Simulation summary

With MS-PBEl, we obtain for Ga_Ge (6-fold site) in titanite-type CaGe2O5 in C2/c, no. 15 (substituted fraction x = 1/8) a net spin moment of the cell of 1 μB and a largest spin moment on one atom of 0.283 μB. Calculations on Ir substituting for Ag in AgCu2PS4 in Pmn21 (1 in 4) with PBEsol yield a net spin moment of the cell of 1.986 μB and a largest spin moment on one atom of 0.590 μB. Calculations on Cd_Sn in Sr2SnO4 in Cmce, no. 64 (substituted fraction x = 1/4) with vdW-DF-C09 yield a net spin moment of the cell of 1.976 μB and a largest spin moment on one atom of 0.309 μB. Calculations on P_O (site 2 of 2) in orthorhombic SrZrO3 in Pnma, no. 62 (dopant: P, 4.17%) with optB88-vdW yield a net spin moment of the cell of 1 μB and a largest spin moment on one atom of 0.663 μB. With PBEsol, we obtain for Nb_Ce in cubic CeO2 (substituted fraction x = 1/8) a net spin moment of the cell of 1 μB and a largest spin moment on one atom of 0.155 μB. With r2SCAN+rVV10, we obtain for Co_Ge in chalcopyrite CdGeP2 (substituted fraction x = 1/8) a net spin moment of the cell of 1 μB and a largest spin moment on one atom of 0.969 μB. Calculations on N substituting for O in Ba2ScAuO6 in Fm-3m (1 in 24) with PBEsol yield a net spin moment of the cell of 1 μB and a largest spin moment on one atom of 0.622 μB. With rVV10, we obtain for neutral V_In (site 4 of 4) in In4GaAl3N8 in Cm, no. 8 (32 atoms per supercell) (remark: doubtful: the moment doesn't fit the electron count, so bands are partly filled on this k-mesh) a net spin moment of the cell of 1.873 μB and a largest spin moment on one atom of 0.425 μB. With optB88-vdW, we obtain for Lu_Sr (12-fold site) in Ruddlesden–Popper Sr3Ti2O7 (substituted fraction x = 1/6) (remark: doubtful) a net spin moment of the cell of 0.400 μB and a largest spin moment on one atom of 0.124 μB. Calculations on neutral Ag_Se (next to 1 Ag, 2 Na and 3 Y) in NaY2AgSe4 in P2/m, no. 10 (32 atoms per supercell) with PBEsol (remark: doubtful: the moment doesn't fit the electron count, so bands are partly filled on this k-mesh) yield a net spin moment of the cell of 0.555 μB and a largest spin moment on one atom of 0.059 μB. Calculations on Zr_Ti (13-fold site) in Ti4MnAu3 in P4/mmm, no. 123 (dopant: Zr, 6.25%) with PBEsol (remark: doubtful) yield a net spin moment of the cell of 5.197 μB. Calculations on neutral V_Zn (site 3 of 4) in Mg4Zn4S7Se in P3m1, no. 156 (48 atoms per supercell) with PBEsol (remark: doubtful: the moment doesn't fit the electron count, so bands are partly filled on this k-mesh) yield a net spin moment of the cell of 1.736 μB and a largest spin moment on one atom of 0.257 μB. Calculations on Rh_Hf in hafnon (HfSiO4) (substituted fraction x = 1/8) with TASK yield a net spin moment of the cell of 0.998 μB and a largest spin moment on one atom of 0.663 μB. Calculations on neutral V_Se (site 5 of 5) in Zr2Sn2S3Se5 in P3m1, no. 156 (36 atoms per supercell) with LDA (remark: doubtful) yield a net spin moment of the cell of 0.000 μB and a largest spin moment on one atom of 0.000 μB. With LDA, we obtain for Nb_Ag in wurtz-stannite Ag2CdSiS4 (substituted fraction x = 1/8) a net spin moment of the cell of 3.922 μB and a largest spin moment on one atom of 1.891 μB. Calculations on Mg_In in InFeB2O6 in R-3, no. 148 (substituted fraction x = 1/7) with LDA (remark: not the ground state) yield a net spin moment of the cell of 34 μB and a largest spin moment on one atom of 4.151 μB. Calculations on Ta substituting for In in Ni3In in P63/mmc (1 in 6) with HSE06 (remark: doubtful) yield a net spin moment of the cell of 8.138 μB. With PBEsol, we obtain for Ni_Mn in Rb2NaMnF6 in I4/mmm, no. 139 (substituted fraction x = 1/4) (remark: doubtful: the moment doesn't fit the electron count, so bands are partly filled on this k-mesh) a net spin moment of the cell of 13.17 μB and a largest spin moment on one atom of 3.120 μB. Calculations on Mn substituting for As (site 3 of 4) in ZnAs2 in P21/c (1 in 16) with AM05+U yield a net spin moment of the cell of 4.008 μB and a largest spin moment on one atom of 4.361 μB. Calculations on a neutral S vacancy (site 1 of 4) in Li2CoSnS4 in Pc (32-atom cell) with r²SCAN yield a net spin moment of the cell of 12 μB and a largest spin moment on one atom of 2.413 μB. Calculations on a neutral P vacancy (3-fold site) in CaP4 in P21/c (30-atom cell) with PBEsol (remark: doubtful: the moment doesn't fit the electron count, so bands are partly filled on this k-mesh) yield a net spin moment of the cell of 0.555 μB and a largest spin moment on one atom of 0.116 μB. Calculations on neutral V_Br in NbOBrI2 in C2, no. 5 (30 atoms per supercell) with optPBE-vdW yield a net spin moment of the cell of 1.003 μB. With PBEsol, we obtain for a neutral N vacancy (next to 2 Mg, 2 Sc and 1 Sn) in MgSc2SnN4 in Pmm2 (32-atom cell) (remark: doubtful) a net spin moment of the cell of 0.108 μB and a largest spin moment on one atom of 0.004 μB. Calculations on Li_Mg (site 1 of 2) in Mg2PbMnO6 in R3, no. 146 (substituted fraction x = 1/8) with AM05 yield a net spin moment of the cell of 11 μB and a largest spin moment on one atom of 2.590 μB. With r²SCAN, we obtain for neutral V_As (site 4 of 5) in In2Al5P2As5 in Cm, no. 8 (42 atoms per supercell) (remark: doubtful: the moment doesn't fit the electron count, so bands are partly filled on this k-mesh) a net spin moment of the cell of 0.500 μB and a largest spin moment on one atom of 0.065 μB. Calculations on O_F in Cs2NaTlF6 in Fm-3m, no. 225 (dopant: O, 4.17%) with PBEsol+D3(BJ) yield a net spin moment of the cell of 1 μB and a largest spin moment on one atom of 0.849 μB. Calculations on neutral V_O (site 4 of 6) in RbMnO2 in P-1, no. 2 (24 atoms per supercell) with r²SCAN (remark: not the ground state; doubtful: a missing or small moment may come from starting with too little spin, or none) yield a net spin moment of the cell of 24 μB and a largest spin moment on one atom of 3.509 μB. With r²SCAN, we obtain for a neutral V-on-Y antisite in scheelite-type YVO4 in I41/a (24-atom cell) a net spin moment of the cell of 2 μB. With LDA, we obtain for Cu_Hg in HgCN2 in P2_1/c, no. 14 (substituted fraction x = 1/8) a net spin moment of the cell of 1 μB and a largest spin moment on one atom of 0.433 μB. Calculations on Ru_Rh in K2NaRhF6 in Fm-3m, no. 225 (substituted fraction x = 1/4) with PBEsol yield a net spin moment of the cell of 1 μB and a largest spin moment on one atom of 0.678 μB. With SCAN+rVV10, we obtain for neutral Vac_Ta (site 2 of 2) in Ta3VN4 in P-6m2, no. 187 (32 atoms per supercell) (remark: doubtful) a net spin moment of the cell of 0.244 μB and a largest spin moment on one atom of 0.065 μB. With r²SCAN, we obtain for Pb_Li in tavorite-type LiNiSO4F (substituted fraction x = 1/4) (remark: doubtful) a net spin moment of the cell of 0.345 μB and a largest spin moment on one atom of 1.636 μB.